Calculated properties

r²SCAN predicts that neutral Mn on the Si site (Mn_Si) in Al3MnZr3Si2 (P-62m, #189) (27-atom supercell) has a D(E) averaged from about 0.4 eV below to about 0.4 eV above EF of 0.623 states/eV per atom.
r²SCAN predicts that a neutral missing Sn atom (V_Sn) (next to 5 Sb and 1 Te) in Sn4Sb3Te (Cmmm, #65) (32-atom supercell) has a D(E) averaged from about 0.4 eV below to about 0.4 eV above EF of 0.464 states/eV per atom.
rVV10 gives a neutral missing Se atom (V_Se) (site 1 of 3) in TaHfSe3Te (P3m1, #156) (24-atom supercell) a D(E) averaged from about 0.4 eV below to about 0.4 eV above EF of 0.557 states/eV per atom.
HSE gives a neutral missing Ge atom (V_Ge) (site 2 of 2) in Y2Ge (P31m, #157) (27-atom supercell) a D(E) averaged from about 0.4 eV below to about 0.4 eV above EF of 0.912 states/eV per atom.
BEEF-vdW predicts that a Sn-on-In substitution (Sn_In) (4-fold site) in In3O4 (I4_1/amd, #141) (substitution level 1/12) has a D(E) averaged from about 0.4 eV below to about 0.4 eV above EF of 0.128 states/eV per atom.
vdW-DF predicts that D019 WIr3 (P63/mmc) has a D(E) averaged from about 0.4 eV below to about 0.4 eV above EF of 0.585 states/eV per atom.
LDA gives Ca2Zn6Si3 (P31m) a D(E) averaged from about 0.4 eV below to about 0.4 eV above EF of 0.236 states/eV per atom.
r2SCAN+D3(BJ) gives SnVS2Se2 (Pm, #6) a D(E) averaged from about 0.4 eV below to about 0.4 eV above EF of 0.401 states/eV per atom, a spin polarization ratio near the Fermi energy of 64.71 % and a largest single-site spin moment (m_max) of 1.306 μB.